Simulation summary

Task: estimate the RPBE on rescaled r²SCAN geometries result for a free-standing 0.85 nm diameter [100] nanowire of TiAl (titanium monoaluminide) (P4/mmm) (indices of the four-atom cell, 14 atoms per repeat, as Al7Ti7, in a competing spin state with moments of up to 1.25 μB that sum to 3.53 μB).
Answer: relative energy per cell of 14 atoms (reference spin state: largest moment 1.3 μB, sum of moments 4.79 μB) 0.042 eV

Q: What does r2SCAN give for an O atom (bonded to 2 In and 1 Zn; 3.68 Å from the defect) at an O vacancy holding one H (charge -1; as H on metal; the missing O was bonded to 2 Ga and 1 Zn; nearest metals Ga at 1.4 Å, Ga at 1.4 Å, Zn at 1.9 Å, Ga at 3.8 Å and In at 3.8 Å) in amorphous InGaZnO4 of low density (5.24 g/cm³) (remark: not checked against measurements; a learned potential made the glass; metals trap two of the electrons, and in HSE06 such forms are almost never as stable as charge +1; without the cell's charged background, about 0.2 eV higher per unit of positive charge; with the core hole its sign may differ)?
A: The O 1s XPS binding energy shift (initial-state approximation) referenced to the mean of all O sites in the defect-free film is -0.23 eV and the initial-state O 1s core-level binding energy shift relative to the same atom in the defect-free structure is -0.01 eV.

Task: estimate the PBEsol on rescaled r²SCAN geometries result for a free-standing 1.41 nm thick (110) film of CuAl<sub>2</sub> (copper dialuminide) (I4/mcm) (13-layer slab, Al-terminated on both sides, outermost Al–Al interlayer spacing 1.35 Å before relaxation, transport along [001] at 300 K) (remark: not checked against measurements).
Answer: Sharvin conductance per unit width with E<sub>F</sub> shifted by -0.2 eV 13.9 G₀/nm, Sharvin conductance per unit width with E<sub>F</sub> shifted by -0.1 eV 13.3 G₀/nm, Sharvin conductance per unit width with E<sub>F</sub> shifted by +0.1 eV 14.9 G₀/nm and Sharvin conductance per unit width with E<sub>F</sub> shifted by +0.2 eV 14.5 G₀/nm

Q: What does PBEsol give for tetragonal (P42/nmc) ZrO<sub>2</sub> co-doped with La on 3.12% and Gd on 3.12% of the cation sites, with compensating vacancies on 1.56% of the O sites (zero external stress, random alloy modelled by one Zr<sub>30</sub>LaGdO<sub>63</sub> SQS) (remark: not checked against measurements)?
A: The short lattice constant of the pseudocubic cell is 5.097 Å, the intermediate pseudocubic lattice parameter is 5.101 Å and the largest of the three pseudocubic cell lengths is 5.187 Å.

Q: What does r²SCAN+rVV10//rev-vdW-DF2 give for CH<sub>3</sub>N(C)CH<sub>2</sub>CHNC(a) → CH<sub>3</sub>N(C)CH<sub>2</sub>CH(a) + CN(a), CoAl(110), Al/Co termination (remark: the same calculation in rev-vdW-DF2 missed its lab check; the slab's lower magnetic state isn't used)?
A: The E<sub>TS</sub> − E<sub>IS</sub>, with the adsorbed reactant as initial state is 0.77 eV.

Q: What does transition-state theory on r²SCAN+rVV10 give for 2,2,6,6-tetramethyl-3,5-heptanedione (enol) adsorbed on clean Ru(0001) (surface cell area 1.57 nm², p = 10 Pa)?
A: The log₁₀ of the equilibrium fractional surface coverage of the undissociated molecule at 250 °C, reactions excluded is 0.0.

Q: What does HSE06 on r²SCAN+rVV10 geometries give for a monolayer of HfSe<sub>2</sub> atop a polar In<sub>2</sub>S<sub>3</sub> monolayer isostructural with α-In<sub>2</sub>Se<sub>3</sub> (1×1/1×1 stack, matching strain applied to the polar layer, its 6-fold side facing HfSe<sub>2</sub> and its polarization P pointing away) (remark: not checked against measurements)?
A: The calculated band gap is 0.8 eV.

Q: What does optB88-vdW//rev-vdW-DF2 give for atomic Cl adsorbed on Si-terminated CoSi2(111) precovered with 16.1 Si per nm² (lateral cell area: 1.12 nm²) (remark: the same calculation in rev-vdW-DF2 missed its lab check on clean surfaces)?
A: The adsorption energy, with more negative values meaning stronger binding is -3.54 eV and the weakening of adsorption relative to the clean surface (positive if weaker) is -0.38 eV.